Computed values

Si3≡Si• dangling bond near the HfO₂/Si(001) interface, 0.7 Å inside the Si from interface 2, where its bottom (001) surface meets HfO₂ / HISS (remark: one site in one model; the same calculation in HSE06 failed its lab check) / transition level above valence band of Si (+1/0): 0.03 eV / transition level above valence band of Si (0/-1): 0.30 eV
threefold-coordinated Si atom (O_3≡Si•) near the interface of SiO₂ on Si(001) (model 3), 3.6 Å into the a-SiO₂ from interface 2 / DFT-r2SCAN (remark: one site in one model; one charge is only metastable; a lower electronic state wasn't relaxed; the same calculation in HSE06 missed its lab check) / transition level above valence band of Si (0/-1): 1.46 eV
vacant N site near the junction of Si₄O₅N₂ with the (001) surface of Si, 3-coordinated site (all Si) in amorphous Si₄O₅N₂, 0.4 Å away from interface 1 / TASK (remark: one site in one model; one charge is only metastable; the same calculation in HSE06 missed its lab check) / transition level above valence band of Si (0/-1): 1.24 eV
an O vacancy near the interface of HfO2/SiO2 on Si(110), 2.9 Å into the amorphous HfO2 from interface 2, the first interface of SiO2 with HfO2, at a site bonded to 4 Hf / HISS (remark: one site in one model; one charge is only metastable; the defect moves or rebonds away from this site; a nearby site is lower; a lower state of another sort isn't counted; a lower structure may be missing; the same calculation in HSE06 missed its lab check) / transition level above valence band of Si (+2/+1): 3.16 eV